First-principles data

## AlB2-type scandium diboride (space group P6/mmm, No. 191), (0001)-oriented surface
GGA-PBE results
work function φ: 3.11 eV
lab value: ScB2 (P6/mmm): work function = 2.9 eV (Richardson constant 4.6 A/cm2K2)